Benchmark for Na3AlAs2 (Ibam)

### Density
| source | value | notes |
|---|---|---|
| r2SCAN+rVV10 | 2.88 g/cm³ | calculated |
| vdW-DF3-opt2 | 2.84 g/cm³ | calculated |
| DFT (PBE) | 2.74 g/cm³ | calculated |
| HSEsol | 2.85 g/cm³ | calculated |
| r2SCAN meta-GGA | 2.82 g/cm³ | calculated |
| r2SCANh | 2.83 g/cm³ | calculated |
| SCAN | 2.85 g/cm³ | calculated |
| expt. | 2.8 g/cm³ | orthorhombic, calculated from lattice parameters, X-ray |